First-principles data

| crystal | space group | method | ε1 at 633 nm | imaginary part of the relative permittivity at 633 nm |
|---|---|---|---|---|
| Zn2AuMg6 | P-3m1, #164 | r²SCAN | -29 | 14 |
| Zr4Sc5N10 | C2/m, #12 | r²SCAN | 8.8 | 1.5 |
| Hf4VFe5 | P4/mmm | r²SCAN | 5.1 | 22 |
| ZnLa4Se2S | P2/m, #10 | r2SCAN+rVV10 | -2.8 | 5.7 |
| SrCaAuZn | Amm2 | r²SCAN | -9.7 | 7.3 |
| Co2NiIr | I-4m2 | r²SCAN | -7.0 | 29 |
| GaRhZr | Pnma, #62 | r²SCAN | 2.5 | 21 |
| ZnAg3Ca2 | Fmmm, #69 | r²SCAN | -11 | 8.8 |
| Cu2Pt3 | R-3m, #166 | r²SCAN | -14 | 17 |
| Pd2MgCaGe2 | P-3m1, #164 | r²SCAN | -8.1 | 12 |
| AgPdCaSr | F-43m, #216 | r²SCAN | -11 | 11 |
| Zn4Ag3 | P63/m, #176 | r²SCAN | -17 | 7.8 |
| AgPd3Hf8 | P4/mmm, #123 | r²SCAN | 0.62 | 26 |
| LaYIr2Ge4 | Immm | r²SCAN | 5.6 | 14 |
| Al2TiZr | P4/mmm, #123 | r²SCAN | 0.07 | 17 |
| Sn5AsP4 | Immm, #71 | r²SCAN | 10 | 43 |